First-principles data

crystal, symmetry, case, functional, remark, result
amorphous phase of In-Ga-Zn-O with 2:2:1 cation stoichiometry, -, "O atom (neighbours Ga at 1.96 Å (which has 4 O), Zn at 2.01 Å (4 O), Zn at 2.09 Å (4 O), In at 2.14 Å (5 O)), undefected host, quenched structure no. 5, broadening width 1 eV, energies corrected to reproduce the experimental peak in ZnO", r2SCAN with half a core hole, such values missed their lab check; a learned potential made the glass, O K-edge XANES onset energy at σ = 0.25 Mb 532.47 eV; normalized first moment of the O K-edge XAS spectrum over 528–548 eV 538.45 eV; O K-edge XANES peak energy (peak 1 of 3) 535.0 eV; hν at the 2nd of 3 O K-edge absorption maxima 537.6 eV; hν at O K-edge XAS peak 3 of 3 543.6 eV
NbC, Fm-3m, "F migration by the interstitial mechanism, at rest F takes a site of C and pushes that atom out, at the highest saddle for diffusion in three dimensions, F next to 1 C and 3 Nb, host C displaced off the lattice sites", DFT (r2SCAN), -, closest F-C contact 1.76 angstrom; closest F-Nb contact 2.14 angstrom; F–vacancy distance (vacancy on the nearest ideal C site) 0.92 angstrom
amorphous phase of In-Ga-Zn-O with 10:1:1 cation stoichiometry, -, "O atom (bonded to 3 In at 2.11 to 2.26 Å), pristine, quenched model 6", HSE06 on r2SCAN geometries, "such values missed their lab check; a learned potential made the glass; the sign means little, as η is near 1", ¹⁷O QCC (C_Q) 2.25 MHz
β-Ga2O3, C2/m, "N on O's site next to a vacancy of O, on the O site with 3 Ga neighbours at a mean 1.91 Å and the O site with 4 Ga neighbours at a mean 2.01 Å, net spin 0 μB at charge +1 and 1 μB at charge 0, in a metastable form at charge +1", hybrid DFT (HSE06), one charge is never the lowest (negative U); such values missed their lab check, Franck–Condon relaxation energy in charge state +1 after a vertical transition from charge state 0 1.85 eV
ferroelectric orthorhombic hafnium oxide, -, "(Zr(Hf) + Ti(Hf)) complex, charge -2, spin 1, about C1 symmetry, nucleus: O with 1 Zr at 2.04 Å and 2 Hf at 2.10 to 2.14 Å, 3.56 Å from the atom with the most spin", DD-PBE0 on HSE06 geometries, the electron may be partly the host's own, ¹⁷O isotropic hyperfine coupling constant -2.76 MHz; anisotropic ¹⁷O hyperfine coupling constant b (A∥ = a + 2b) -0.64 MHz; ¹⁷O quadrupolar coupling constant C_Q 1.39 MHz; atomic spin population (Voronoi partitioning) 0.013 electrons
amorphous phase of In-Ga-Zn-O with 5:1:6 cation stoichiometry, -, "11 non-hydroxyl O atoms (those within 4 Å of the defect) at interstitial H (charge +1; as a hydroxyl; nearest metals In at 2.6 Å, In at 2.7 Å, In at 2.7 Å, Zn at 2.9 Å and Ga at 2.9 Å)", DFT (r2SCAN), "not checked against measurements; a learned potential made the glass; includes a lasting rearrangement of the glass; without the cell's charged background, about 0.2 eV higher per unit of positive charge", site-averaged initial-state O 1s CLBE shift relative to the same sites without the defect 0.09 eV
B3-type GaN with cation-site occupancies of 25% Be and 25% Si, -, "stress-free, Ga₂₄Be₁₂Si₁₂N₄₈ SQS supercell, one configuration", HSE06 on r2SCAN+rVV10 geometries, this method missed its lab check, calculated bandgap energy (counting any defect levels) 4.09 eV
the aqueous cleavage of the Si-O bond of Si(OSi(OH)3)F2-OSi(OH)3 (a cluster model of SiO2) by HF2⁻, -, "3 further explicit waters, etchant at 1 mol/L, associative path", ωB97M-V/SMD//B3LYP-D4, this method missed its lab check, ΔG‡ of TS4 (Si–O bond scission) measured from the separated reactants at 25 °C -7.6 kJ mol⁻¹; free energy of the product complex with respect to the isolated reactants at 25 °C -29.1 kJ mol⁻¹
amorphous phase of In-Ga-Zn-O with 2:1:3 cation stoichiometry, -, "Zn atom (bonded to 5 O; 3.39 Å from the defect) at an O vacancy holding one H (charge +1; as H on metal; the missing O was bonded to 2 In and 1 Ga; nearest metals In at 2.1 Å, In at 2.3 Å, Ga at 2.7 Å, Zn at 3.0 Å and Ga at 3.2 Å)", DFT (r2SCAN), such values missed their lab check; a learned potential made the glass; includes a lasting rearrangement of the glass, C_Q (e²qQ/h) of ⁶⁷Zn 10.9 MHz; electric field gradient asymmetry parameter 0.70
gaseous Fe(C2Me2)(CO)4, -, name: (2-butyne)tetracarbonyliron, G0W0@ωB97X-D3(BJ)//ωB97X-D3(BJ), not checked against measurements, "binding energy of occupied level 7, counted from the highest, with levels of like energy grouped 14.2 eV; binding energy of occupied level 8, counted from the highest, with levels of like energy grouped 14.4 eV; binding energy of occupied level 9, counted from the highest, with levels of like energy grouped 14.7 eV; binding energy of occupied level 10, counted from the highest, with levels of like energy grouped 14.7 eV; binding energy of occupied level 11, counted from the highest, with levels of like energy grouped 14.7 eV; binding energy of occupied level 12, counted from the highest, with levels of like energy grouped 14.9 eV"
"one Ca atom on free-standing monolayer 1H-MoTe2 with two Te vacancies, one in each face and as close as they can be", -, -, r2SCAN+rVV10, not checked against measurements; assumes that the spin changes freely; leaving the opening costs more, penetration barrier through the sheet from the landing site 1.03 eV
H-terminated Ge(111), -, "neutral Te atom on Ge's site, surface supercell of 1.25 nm²", HSE06-D3(BJ)//r2SCAN+rVV10, r2SCAN+rVV10 missed its lab check, "surface segregation energy relative to the eighth atomic layer (negative when favoured) 0.51 eV; segregation energy from the eighth atomic layer to the top atomic layer, with that site's H gone to the gas as ½ H₂ (negative if favourable) -1.66 eV"
amorphous phase of In-Ga-Zn-O with 2:1:1 cation stoichiometry, -, "H atom (neighbours Zn at 1.68 Å (which has 4 O), Ga at 1.73 Å (3 O), In at 2.30 Å (5 O); nearest O at 2.40 and 2.41 Å) at an O vacancy holding one H (charge -1; as H on metal; the missing O was bonded to 1 In, 1 Ga and 1 Zn; nearest metals Ga at 1.5 Å, In at 1.9 Å, Zn at 2.4 Å, Ga at 3.4 Å and Ga at 3.6 Å)", DFT (r2SCAN), "such values missed their lab check, which had only other elements; a learned potential made the glass; it may ionize in a larger cell; metals trap two of the electrons, and in HSE06 such forms are almost never as stable as charge +1", C_Q(²H) 0.069 MHz; electric field gradient asymmetry parameter 0.34
WSi₂ (tungsten disilicide), I4/mmm, Reᵢ center, PBEsol on r2SCAN geometries, not checked against measurements; may not be converged with the cell's size, "dissolution energy of Re, referenced to bulk Re 8.19 eV"
intergranular diffusion of Mg along the Σ9 (221)[11̄0] symmetric tilt boundary in fcc Rh, -, -, DFT (r2SCAN), this method missed its lab check, segregation energy relative to the most stable site in bulk Rh (negative = favourable) -0.18 eV
ceria (CeO₂), -, Pdᵢ center, r2SCAN with HSE06 band edges, a lower state may be missing; less sure for a partly filled d or f shell; r2SCAN misplaces the host's 4f levels; the host's gap may be too narrow, double donor level (2+/1+) above E_v 2.13 eV; double donor level (2+/1+) below E_c 1.50 eV
gaseous FeF(CO)3, -, name: tricarbonylfluoroiron, G0W0@ωB97X-D3(BJ)//ωB97X-D3(BJ), not checked against measurements; a ground state's spin is unsure, "binding energy of occupied level 7, counted from the highest, with levels of like energy grouped 13.0 eV; binding energy of occupied level 8, counted from the highest, with levels of like energy grouped 13.7 eV; binding energy of occupied level 9, counted from the highest, with levels of like energy grouped 15.4 eV; binding energy of occupied level 10, counted from the highest, with levels of like energy grouped 15.7 eV; binding energy of occupied level 11, counted from the highest, with levels of like energy grouped 16.8 eV; binding energy of occupied level 12, counted from the highest, with levels of like energy grouped 16.9 eV"
"HfSSe-on-ZrS₂ bilayer, AbC BcA stacked, with the HfSSe layer ordered Se-Hf-S upward", -, "stacking sequence read from the bottom up, capital letters denote anions, lattice-matched by strain", optB86b-vdW, not checked against measurements, electrostatic potential of the top vacuum region relative to the bottom one 57.0 mV; ω_shear (rigid layers) 11.0 cm^-1; rigid-layer breathing mode frequency 33.6 cm^-1
Al₃Hf, I4/mmm, "(Vac(Hf) + Cᵢ) complex, Al3Ti-type structure", LAK + defect scattering theory, not checked against measurements; probably only metastable against splitting into two defects, "Δρ_0,avg/c in the dilute limit 31.1 μΩ cm per at.%"
diamond cubic silicon, Fd3̄m, "(Hᵢ + Pt(Si)) complex, most stable configuration of each charge state", DFT (r2SCAN), -, "lowest eigenvalue of the elastic dipole tensor in charge state +1, with the Fermi level at the VBM (positive for lattice expansion) -3.4 eV; elastic dipole tensor, middle principal component, q = +1, E_F at VBM, positive if the defect expands the lattice -3.3 eV; maximum principal elastic dipole, charge +1, E_F − E_VBM = 0 (positive for expansion) 9.2 eV"
MgZnSe2, P-4m2, "Rh on Mg's site, an ordered alloy", DD-RSH-CAM, -, "minimum Rh–Se interatomic distance in charge state +2 2.37 angstrom; off-center distance of the Rh dopant, charge state +2 0.02 angstrom; minimum Rh–Se interatomic distance in charge state +1 2.43 angstrom; off-center distance of the Rh dopant, charge state +1 0.02 angstrom; minimum Rh–Se interatomic distance in charge state 0 2.52 angstrom; off-center distance of the Rh dopant, charge state 0 0.01 angstrom"
Ir (iridium), Fm3̄m, "Al_Ir–F_Ir pair (with F off-center), 108-site supercell, pair separation 1.81 Å, lattice-site separation 2.72 Å, no common host neighbors, F coordinated by 2 Ir", DFT (r2SCAN), -, V_rel(pair) − ΣV_rel(isolated defects) 1.6 Å3; greatest distance moved by a host atom 0.14 angstrom; Bader charge on Al 2.29 e; closest Al-Ir contact 2.59 angstrom; distance of the aluminum atom from its nominal lattice position 0.17 angstrom; Bader charge on F -0.79 e
CHCHCHCHC adsorbed on Si-terminated HfSi(210) (axes b < c < a), -, -, rev-vdW-DF2, this method missed its lab check, formation energy relative to CH₄(g) and H₂(g) 5.00 eV
HI/Ru(0001) precovered with dmbd at a density of 1.3 nm⁻², -, "1.59 nm² cell, dmbd: 2,3-dimethylbutadiene", RPBE//rev-vdW-DF2, the same calculation in rev-vdW-DF2 missed its lab check on clean surfaces, E_ads (negative if bound) 0.03 eV